Computed values

When marcasite-type RuTe2 (Pnnm) is calculated with Boltzmann transport at a constant relaxation time (r2SCAN's bands fitted to HSE06's, with spin-orbit coupling), the n-type PF_max (600 K, τ = 10 fs) is 84.2 μW/(cm K²), the (S²σ)_max for electron doping along the highest-PF axis (CRTA, τ = 10 fs, T = 600 K) is 99.3 μW/(cm K²), the p-type PF_max (600 K, τ = 10 fs) is 12.7 μW/(cm K²), the doping-optimized p-type power factor along the most favorable axis at 600 K for a 10 fs scattering time is 15.2 μW/(cm K²), the m*_cond (n-type, n = 10²¹ cm⁻³, T = 600 K) is 0.89 m_e and the thermoelectric power for 10²¹ electrons/cm³ at 600 K assuming a constant relaxation time is -163 uV/K.
When Cu₂HgSiS₄ (#82) (temperature: 600, bands: hse06, doping: 21) is calculated with Boltzmann transport at a constant relaxation time (r2SCAN's bands fitted to HSE06's, with spin-orbit coupling), the n-type PF_max (600 K, τ = 10 fs) is 5.1 μW/(cm K²), the (S²σ)_max for electron doping along the highest-PF axis (CRTA, τ = 10 fs, T = 600 K) is 5.4 μW/(cm K²), the n-type PF_best/PF_worst at 600 K and the optimal doping for the best axis is 1.2, the p-type Seebeck coefficient S (CRTA, p = 10²¹ cm⁻³, T = 600 K) is 200 uV/K, the m*_cond (p = 10²¹ cm⁻³, T = 600 K) is 1.72 m_e and the Fermi surface complexity factor at a hole concentration of 10²¹ cm⁻³ and 600 K is 4.7.